{"compound": "Y4Au2ZnGa", "space_group": "R-3m, rhombohedral", "method": "DFT-LDA", "DOS within ~0.2 eV of E_F [states/eV per atom]": 0.827}
{"compound": "C32H34N2O2Se2", "space_group": "P-1, triclinic", "method": "rVV10", "remark": "doubtful", "electron effective mass [m0]": 2.99}
{"compound": "Mg3La3Pt2Pd", "space_group": "P-62m", "system": "-1% biaxial strain in the (0001) plane", "method": "r2SCAN meta-GGA", "cell volume per atom [Å3/atom]": 23.4}
{"compound": "SrHgF4", "space_group": "Cmcm, orthorhombic", "method": "DFT (PBEsol)", "theoretical E_g^dir [eV]": 1.574}
{"compound": "Ga4GeSe3", "space_group": "P2/c, monoclinic", "method": "r2SCAN meta-GGA", "volumetric mass density [g/cc]": 6.084, "mean distance to the closest neighbouring atom [Å]": 2.641, "unit cell dimension a [Å]": 6.622, "lattice constant b [Å]": 7.738, "unit cell dimension c [Å]": 6.642, "lattice angle β of the conventional cell [degrees]": 109.3}
{"compound": "AgIn4", "space_group": "R-3m", "method": "optB88-vdW", "DOS within ~0.2 eV of E_F [states/eV per atom]": 0.460}
{"compound": "BaCaMnCoO5", "space_group": "I4/mmm, tetragonal", "system": "uniaxially strained by +2% along [001], zero transverse strain", "method": "DFT (PBEsol)", "magnetization M [μ_B/atom]": 0.53}
{"compound": "HfZrAg", "space_group": "P4/nmm", "method": "DFT (PBEsol)", "cell volume per atom [Å3/atom]": 20.2}
{"compound": "tetragonal PdF2", "system": "Pnnm starting model", "method": "LDA (VWN)", "DOS within ~0.2 eV of E_F [states/eV per atom]": 0.846}
{"compound": "C10H2Br2O2S2", "space_group": "C2/c, monoclinic", "method": "rVV10", "electron effective mass [m0]": 3.84}
{"compound": "MoAlGe", "space_group": "I4mm, tetragonal", "method": "PET-OMat-S (machine-learned potential)", "c44 [GPa]": 129.2, "Poisson's ratio (Voigt–Reuss–Hill average)": 0.317}
{"compound": "B2 TiAu", "space_group": "Pm-3m", "method": "EAM (force field)", "remark": "without LO-TO splitting", "maximum zone-center phonon frequency (no LO-TO splitting) [1/cm]": 183}
{"compound": "BiAs7Te12", "space_group": "Pm, monoclinic", "method": "r2SCAN+D3(BJ)", "mean first-shell distance ⟨R⟩ for the Te site [Å]": 2.825}
{"compound": "ordered Sn0.125Ge0.125Si0.75", "space_group": "P1, triclinic", "method": "DFT (PBEsol)", "ΔE_f [eV atom⁻¹]": 0.06}
{"compound": "Sr2HfPt4Ga3", "space_group": "P-4m2, tetragonal", "method": "mBEEF", "DOS within ~0.2 eV of E_F [states/eV per atom]": 0.519}
{"compound": "UAuCu4", "space_group": "F-43m, cubic", "system": "uniaxial strain ε = +2.4% along [001]", "method": "DFT (PBEsol)", "remark": "not the ground state; doubtful: a reported test of magnetic order or of stability may not show what is said of it", "magnetization M [μ_B/atom]": 0.21}